[HSE06 hybrid DFT] LaAuSi (P63mc), neutral Au-on-Si antisite, 24-atom cell: DOS within ~0.4 eV of EF = 0.421 states/eV per atom
[DFT (PBEsol)] PbO2 (Pnma), Nb substituting for Pb, 25% Nb: DOS within ~0.4 eV of EF = 0.185 states/eV per atom
[vdW-DF-cx] Nb7Mo (P4/mmm, No. 123): DOS within ~0.4 eV of EF = 1.263 states/eV per atom
[r2SCAN meta-GGA] LaCuO3 (R-3c): DOS within ~0.4 eV of EF = 0.248 states/eV per atom
[DFT (PBEsol)] Ti2TaCo7Pt2 (P2/m, No. 10), copper on the cobalt site (next to 8 Co, 2 Ta and 2 Ti), 1 in 14 (remark: doubtful: it relaxed to a cell whose proportions differ from the given one's by over 8%): DOS within ~0.4 eV of EF = 0.944 states/eV per atom, spin polarisation in the vicinity of the Fermi level = -28.33 %, net spin magnetisation per cell = 6.755 Bohr magnetons, largest local magnetic moment (spin contribution) = 0.774 Bohr magnetons
[r2SCAN meta-GGA] MgFeRhPt (F-43m, No. 216), neutral magnesium-on-iron antisite, 32-atom cell: DOS within ~0.4 eV of EF = 0.562 states/eV per atom, spin polarisation in the vicinity of the Fermi level = -56.23 %, net spin magnetisation per cell = 31.08 Bohr magnetons, largest local magnetic moment (spin contribution) = 3.528 Bohr magnetons
[vdW-DF2] Ta2V6Pd (Immm, No. 71): DOS within ~0.4 eV of EF = 1.069 states/eV per atom
[r2SCAN meta-GGA] MnPd5Ga (P4/mmm), Ni substituting for Pd (12-fold site), 1 in 20: DOS within ~0.4 eV of EF = 0.588 states/eV per atom, spin polarisation in the vicinity of the Fermi level = -22.50 %, net spin magnetisation per cell = 18.4 Bohr magnetons, largest local magnetic moment (spin contribution) = 4.072 Bohr magnetons
[GFN1-xTB (tight binding)] Ge9Si2C (P3m1), Sn substituting for Si (site 2 of 2), 1 in 6: DOS within ~0.4 eV of EF = 0.163 states/eV per atom
[DFT-LDA] CaRuB (P4/nmm): DOS within ~0.4 eV of EF = 0.563 states/eV per atom
[HSE06 hybrid DFT] Pt7Ag2 (P-31m, No. 162): DOS within ~0.4 eV of EF = 0.725 states/eV per atom
[AM05] La4PdPt3Si4 (C2): DOS within ~0.4 eV of EF = 0.666 states/eV per atom
[DFT (PBEsol)] Hf5Zr2C3N4 (Cm, No. 8), tin on the zirconium site (next to 3 C and 3 N), 1 in 6: DOS within ~0.4 eV of EF = 0.248 states/eV per atom
[r2SCAN meta-GGA] Heusler TiCo2Al, molybdenum on the titanium site, 1 in 8: DOS within ~0.4 eV of EF = 0.344 states/eV per atom, spin polarisation in the vicinity of the Fermi level = 87.27 %, net spin magnetisation per cell = 10 Bohr magnetons, largest local magnetic moment (spin contribution) = 0.976 Bohr magnetons
[r2SCAN meta-GGA] Sr2Cu4AlGe3 (C222, No. 21), nickel on the copper site (site 3 of 3), 1 in 12: DOS within ~0.4 eV of EF = 0.406 states/eV per atom
[r2SCAN+SOC] NbAuAl (I4mm, No. 107), neutral gold vacancy, 27-atom cell: DOS within ~0.4 eV of EF = 0.461 states/eV per atom